Computed values

the reaction SiClCH3* → SiCH3* + Cl* on Si-terminated tetragonal WSi2(112) | harmonic transition-state theory on optB88-vdW//rev-vdW-DF2 (remark: the same calculation in rev-vdW-DF2 missed its lab check on barriers) | log₁₀ of the forward rate constant kf (s⁻¹) at 200 °C: 8.9 | log₁₀ of the forward rate constant kf (s⁻¹) at 300 °C: 9.5 | log₁₀ of the forward rate constant kf (s⁻¹) at 400 °C: 10.0 | log₁₀(k_−1/s⁻¹), reverse step, per site with θ = 1 for each reacting adsorbate, T = 300 °C: 7.1